Calculated properties

diamond cubic Si (Fd-3m), Ge on Si's site next to interstitial Si, charge -1, spin 1/2, about Cs symmetry, nucleus: Si with 4 Si at 2.35 to 2.47 Å and 1 Ge at 2.53 Å, 2.53 Å from the atom with the most spin, mean of 2 alike / PBEsol on HSE06 geometries (remark: probably depends on the cell's size; sensitive to the k-mesh; the isotropic part lacks core polarization) / isotropic ²⁹Si hyperfine coupling a: 8.46 MHz / axial ²⁹Si hyperfine coupling b (A∥ = a + 2b): 0.33 MHz
beta-Si3N4 (P63/m), S replacing N, charge -2, spin 1/2, on the N site with 3 Si at a mean 1.74 Å, about C1 symmetry, nucleus: Si with 3 N at 1.77 to 1.85 Å and 1 Si at 2.44 Å, 3.03 Å from the atom with the most spin / DD-PBE0 on HSE06 geometries (remark: this charge is never the stable one; the isotropic part lacks core polarization) / isotropic ²⁹Si hyperfine coupling a: -22.7 MHz / axial ²⁹Si hyperfine coupling b (A∥ = a + 2b): -10.9 MHz
4H-SiC, B replacing C, 4H polytype, charge +1, spin 1, on the quasi-cubic site of C, about Cs symmetry, nucleus: Si with 4 C at 1.88 to 1.90 Å, 3.21 Å from the atom with the most spin / PBEsol on HSE06 geometries (remark: the ground state is unsure; the isotropic part lacks core polarization) / isotropic ²⁹Si hyperfine coupling a: 3.48 MHz / axial ²⁹Si hyperfine coupling b (A∥ = a + 2b): 0.58 MHz
α-quartz SiO2 (P3221), complex of Cu in an interstitial position and C replacing O, charge +1, spin 1, about C1 symmetry, nucleus: Si with 3 O at 1.60 to 1.68 Å and 1 C at 1.79 Å, 1.79 Å from the atom with the most spin / DFT-HSE06 (remark: the ground state is unsure; the isotropic part lacks core polarization) / isotropic ²⁹Si hyperfine coupling a: 24.6 MHz / axial ²⁹Si hyperfine coupling b (A∥ = a + 2b): -1.12 MHz